DFT results

Within OFR2, SnBi3O7 [No. 20] (remark: doubtful: the average over energy may be far from the value at the Fermi level itself, and can even change the other way) is found to have a mean density of states in a window of roughly ±0.4 eV centred on EF of 0.296 states/eV per atom.